HSE06 on r2SCAN geometries predicts that an O atom (neighbours Ga at 1.78 Å (which has 4 O), Zn at 2.02 Å (4 O), In at 2.18 Å (5 O); 2.22 Å from the defect) at an O vacancy (charge +2; the missing O was bonded to 2 In and 1 Ga; nearest metals In at 2.5 Å, In at 2.6 Å, Ga at 2.6 Å, Ga at 3.2 Å and Zn at 3.2 Å) in amorphous InGaZnO4 cooled from the melt at 3 K/ps (remark: such values missed their lab check; a learned potential made the glass) has a ¹⁷O QCC (C_Q) of 4.65 MHz and an EFG asymmetry parameter η of 0.59.